DFT results

rev-vdW-DF2 run on the reaction CCHCH2CH(O)CHC* → CCHCH(O)CH2CC* + H* on W(110) finished: C-H distance in the transition state (breaking bond) = 1.53 Å, magnitude of the transition state's imaginary frequency (rigid slab) = 1004 cm-1, net Bader charge on the adsorbate in the transition state = -2.79 e, zero-point correction to the forward barrier = -0.14 eV
HSE06 ΔSCF on r²SCAN+rVV10 geometries run on NH₂- and NH-covered beta-phase Si₃N₄(0001) (6.0 and 6.0 per nm², respectively), Hf atom (in C3H9HfO3; bonded to 3 O, and to 4 N of the surface) of the adsorbed product of the step N-H* + Hf(OMe)4 → N-Hf(OMe)3* + MeOH, coverage 0.67 per nm² (remark: not checked against measurements; the product may have lower forms; less sure for a transition metal in a compound) finished: core-level Hf 4f7/2 binding-energy shift (relative to Hf bonded to 4 O in gaseous Hf(OMe)4) = -2.03 eV
ωB97M-V//ωB97X-D3(BJ) run on gaseous P(SiH3), name: (silyl)phosphorus finished: P 3p share of the extra electron's orbital in the relaxed anion = 88 %, H 1s share of the extra electron's orbital in the relaxed anion = 8 %, root-mean-square radius of the extra electron's orbital in the relaxed anion = 1.8 Å
r²SCAN on r²SCAN+rVV10 geometries run on BPSG (Si₂₈B₆P₄O₇₅ model, Si:B:P = 14:3:2), one CO2 molecule, at one cell's bottleneck, in a ring of 8 Si, 1 B, 2 P and 11 O atoms, centred 1.85 Å from the nearest atom of the undisturbed glass, closest contact C to O 2.52 Å (remark: not checked against measurements; the glass is a bond-switching model) finished: barrier to permeation (highest point of the easiest path through the glass, relative to the free gas) = 0.68 eV, barrier to diffusion (highest point of the easiest path through the glass, relative to the lowest site) = 0.74 eV
DFT-HSE06 run on low quartz (SiO₂), H at an interstitial site, charge 0, spin 1/2, about C2 symmetry, nucleus: O with 2 Si at 1.61 Å, 2.31 Å from the atom with the most spin, mean of 2 alike (remark: this charge is never the stable one) finished: principal ¹⁷O hyperfine value (smallest in size) = -26.4 MHz, principal ¹⁷O hyperfine value (middle in size) = -26.5 MHz, principal ¹⁷O hyperfine value (largest in size) = -39.8 MHz, core-polarization part of the isotropic ¹⁷O hyperfine coupling = 2.81 MHz
r²SCAN+rVV10 run on polar orthorhombic (Pca21) Hf0.5Zr0.5O2, (011) film at +2% biaxial strain, one quasi-random Hf16Zr16O64 cell finished: density = 8.074 g/cm³, effective polar phonon frequency = 288 cm-1
HSE06 on r²SCAN geometries run on amorphous InGaZnO4 (cooled at 270 K/ps), O atom (bonded to 2 Ga and 2 Zn; 3.22 Å from the defect) at an O vacancy holding two H (charge +2; as one H on metal and a hydroxyl; the missing O was bonded to 3 Zn; nearest metals Zn at 1.8 Å, Zn at 2.2 Å, Zn at 2.5 Å, Zn at 3.2 Å and In at 3.7 Å) (remark: such values missed their lab check; a learned potential made the glass) finished: quadrupole coupling C_Q of ¹⁷O = 3.85 MHz
DFT-r2SCAN run on amorphous ternary oxide containing indium and zinc in a mole ratio of 2 to 1, O atom (bonded to 3 In; 3.34 Å from the defect) at an O vacancy holding one H (charge -1; as H on metal; the missing O was bonded to 3 In; nearest metals In at 1.5 Å, In at 2.1 Å, In at 2.4 Å, Zn at 2.4 Å and In at 3.6 Å) (remark: not checked against measurements; a learned potential made the glass; it may ionize in a larger cell; metals trap two of the electrons, and in HSE06 such forms are almost never as stable as charge +1; includes a lasting rearrangement of the glass; without the cell's charged background, about 0.2 eV higher per unit of positive charge; with the core hole its sign may differ) finished: initial-state O 1s binding-energy shift (relative to its element's mean in the defect-free film) = -0.11 eV, initial-state O 1s binding-energy shift (relative to the same atom without the defect) = 0.10 eV
r²SCAN ΔSCF on r²SCAN+rVV10 geometries run on bare C54-phase TiSi₂(001), C atom (bonded to O and 2 C, and to Si of the surface) of intact adsorbed hexafluoroacetylacetone (enol), coverage 0.64 per nm² (remark: not checked against measurements; the thin slab distorts; the surface is metastable, as it has a lower form) finished: core-level C 1s binding-energy shift (relative to C bonded to O and 2 C in gaseous Hhfac, 1.31, 1.36 and 1.52 Å from its heavy neighbours, after adding the adsorbate-free surface's work function) = -3.68 eV, initial-state part of the C 1s shift (relative to C bonded to O and 2 C in gaseous Hhfac, 1.31, 1.36 and 1.52 Å from its heavy neighbours, after adding the adsorbate-free surface's work function) = -1.23 eV, final-state (screening) part of the C 1s shift (relative to C bonded to O and 2 C in gaseous Hhfac, 1.31, 1.36 and 1.52 Å from its heavy neighbours, after adding the adsorbate-free surface's work function) = -2.45 eV
RPBE on rescaled rev-vdW-DF2 geometries run on outward diffusion of F at the Al/Sc-terminated Al3Sc(111) surface, 1.1 F atoms/nm², from its most stable site up to 2.15 Å deep to that on the surface (remark: not checked against measurements) finished: overall barrier (without zero-point energy) = 0.08 eV
ωB97M-V//ωB97X-D3(BJ) run on gaseous GaCl3(thf), name: trichloro(tetrahydrofuran)gallium finished: Ga 4s share of the extra electron's orbital in the fragmented anion = 36 %, Cl 3p share of the extra electron's orbital in the fragmented anion = 34 %, Ga 4p share of the extra electron's orbital in the fragmented anion = 24 %, share of the extra electron's orbital in the fragmented anion that lies outside the free atoms' occupied shells = 6 %, root-mean-square radius of the extra electron's orbital in the fragmented anion = 2.0 Å
HSE06 on r²SCAN geometries run on a-In₂O₃, In atom (bonded to 4 O; to 5 O without the defect; 2.19 Å from the defect) at an O vacancy holding one H (charge -1; as H on metal; the missing O was bonded to 3 In; nearest metals In at 1.8 Å, In at 1.9 Å, In at 2.2 Å, In at 3.5 Å and In at 3.5 Å) (remark: such values missed their lab check, which had only other elements; a learned potential made the glass; it may ionize in a larger cell; metals trap two of the electrons, and in HSE06 such forms are almost never as stable as charge +1) finished: quadrupole coupling C_Q of ¹¹⁵In = -393 MHz
ωB97M-V//ωB97X-D3(BJ) run on gaseous Se(SiH3), name: (silyl)selenium finished: Se 4p share of the orbital emptied by vertical ionization = 92 %, H 1s share of the orbital emptied by vertical ionization = 7 %, root-mean-square radius of the orbital emptied by vertical ionization = 1.6 Å
r²SCAN on r²SCAN+rVV10 geometries run on slab model of the orthorhombic Pca21 HfO₂ (100) surface (free-standing, 6 cation layers), polar axis c, at +1.5% biaxial strain, bare (remark: not checked against measurements; it may have no barrier to the lower form; only metastable) finished: surface energy (mean of both faces, relative to the equally strained crystal) = 1.7 J/m2, energy relative to the bulk monoclinic (P21/c) phase without strain = 533.3 meV per cation, magnitude of the difference between its faces' vacuum levels = 0.00 eV
r²SCAN-D4//ωB97X-D3(BJ) run on gas-phase reaction Hf(N(CH3)2)4 + Si(NH2)4 → Hf(NHSi(NH2)3)(N(CH3)2)3 + HN(CH3)2, second reactant: a molecular model of an amino group; surface modeled: silicon nitride (remark: not checked against measurements; another of the model's groups binds in the highest saddle, which may lie too low) finished: activation enthalpy at 298 K (from separated reactants, singlet path) = -33.2 kJ/mol
DFT-PBEsol run on NiSi₂ (Fm-3m, cubic), silicon atoms randomly occupying nickel lattice sites, 5.8 per 100 lattice sites, or 17% of the Ni sites (remark: a cell changed shape, which a film might not allow) finished: shortest distance from Ni to the nearest Ni = 3.69 Å, shortest distance from Ni to the nearest Si = 2.28 Å, shortest distance from Si to the nearest Si = 2.39 Å